With optB88-vdW, we obtain for Mg3CuNi2In3 (space group P-62m) a density of electronic states g(E) within roughly 0.2 eV on either side of the Fermi level of 0.337 states/eV per atom.
With HISS, we obtain for GaSn2 (space group C2/m) a density of electronic states g(E) within roughly 0.2 eV on either side of the Fermi level of 0.416 states/eV per atom and an average electron speed at the Fermi level of 12.48 10⁵ m/s.
With HSE12, we obtain for ZrTiSe2Te2 (space group P2/m) a density of electronic states g(E) within roughly 0.2 eV on either side of the Fermi level of 0.094 states/eV per atom.
Calculations on Sc3RuGaAl2Ge2 (space group Amm2, no. 38) with LDA (VWN) yield a density of electronic states g(E) within roughly 0.2 eV on either side of the Fermi level of 0.289 states/eV per atom.
With WC, we obtain for ScNbV4 (space group F-43m) (remark: doubtful: the average over energy may be far from the value at the Fermi level itself, and can even change the other way) a density of electronic states g(E) within roughly 0.2 eV on either side of the Fermi level of 2.061 states/eV per atom.
Calculations on BaRuP (space group P4/nmm, no. 129) with AM05 yield a density of electronic states g(E) within roughly 0.2 eV on either side of the Fermi level of 0.645 states/eV per atom.
Calculations on CaCd3 (space group Pm-3m, no. 221) (with the lattice vectors of CaIn3) with DFT (LDA) yield a density of electronic states g(E) within roughly 0.2 eV on either side of the Fermi level of 0.578 states/eV per atom and an average electron speed at the Fermi level of 7.869 10⁵ m/s.
Calculations on LaPtP (space group I41md, no. 109) with HSE12s yield a density of electronic states g(E) within roughly 0.2 eV on either side of the Fermi level of 0.318 states/eV per atom.
Calculations on TaRh2Al3 (space group P4mm, no. 99) (with the lattice vectors of TaAg2Al3) with WC (remark: doubtful: a control may not isolate what it is meant to, or may not be quite as described) yield a density of electronic states g(E) within roughly 0.2 eV on either side of the Fermi level of 0.482 states/eV per atom.
Calculations on NbCu2 (space group I4/mmm, no. 139) with rev-vdW-DF2 yield a density of electronic states g(E) within roughly 0.2 eV on either side of the Fermi level of 0.693 states/eV per atom and an average electron speed at the Fermi level of 5.897 10⁵ m/s.
Calculations on MgTaRu2 (space group Fm-3m) with DFT-r2SCAN yield a density of electronic states g(E) within roughly 0.2 eV on either side of the Fermi level of 0.710 states/eV per atom, an average electron speed at the Fermi level of 4.267 10⁵ m/s, an intraband plasma frequency ωp (isotropic average) of 5.016 eV and a product of resistivity and electron mean free path, averaged over directions of 9.401 10⁻¹⁶ Ω m².
With DFT-r2SCAN, we obtain for EuGe2-type BaSi2 a density of electronic states g(E) within roughly 0.2 eV on either side of the Fermi level of 0.279 states/eV per atom, an average electron speed at the Fermi level of 5.681 10⁵ m/s, an intraband plasma frequency ωp (isotropic average) of 3.371 eV, an in-plane Drude plasma frequency of 3.601 eV, a ħω_p,c of 2.856 eV and a product of resistivity and electron mean free path, averaged over directions of 29.12 10⁻¹⁶ Ω m².
With DFT-HSE06, we obtain for NiAs-type AlAs ((0001) biaxial strain, ε = -2.4%) a density of electronic states g(E) within roughly 0.2 eV on either side of the Fermi level of 0.168 states/eV per atom, an average electron speed at the Fermi level of 6.652 10⁵ m/s and a direction-averaged in-plane stress σip (positive for tension) of -4.684 GPa.
Calculations on ZrAl2Ga (space group I4/mmm) with MS2 yield a density of electronic states g(E) within roughly 0.2 eV on either side of the Fermi level of 0.306 states/eV per atom and an average electron speed at the Fermi level of 6.824 10⁵ m/s.
Calculations on MoCu6Al (space group P4/mmm, no. 123) (with the lattice vectors of MoNi6Al) with r2SCAN+rVV10 yield a density of electronic states g(E) within roughly 0.2 eV on either side of the Fermi level of 0.610 states/eV per atom.
Calculations on Pt2Cu (space group P63/mmc) with AM05 yield a density of electronic states g(E) within roughly 0.2 eV on either side of the Fermi level of 0.917 states/eV per atom.